According to CCSD(T)//ωB97X-D3(BJ), the gas-phase dissociative electron attachment e⁻ + Si(NH2)(OMe)2 → Si(NH2)(OMe)⁻ + OCH3 (remark: not checked against measurements) has a thermochemical threshold energy at 0 K of 3.33 eV.

According to B2GP-PLYP-D3(BJ)//ωB97X-D3(BJ), electron-impact dissociative attachment of YCl₃(OH₂) gas forming YCl₂(OH₂) and Cl⁻ (remark: not checked against measurements) has a thermochemical threshold energy at 0 K of 2.10 eV.

At the CCSD(T)//ωB97X-D3(BJ) level, dissociative ionization of gas-phase SiH₂Br₂ by electron impact to give SiHBr₂⁺ + H + 2e⁻ (remark: not checked against measurements) shows a thermochemical threshold energy at 0 K of 11.43 eV.

According to CCSD(T)//ωB97X-D3(BJ), the ion-pair dissociation channel e⁻ + SnH₂F → SnH₂⁺ + F⁻ + e⁻ (gas phase, cation as loosely bound fragments) (remark: not checked against measurements) has a thermochemical threshold energy at 0 K of 8.26 eV.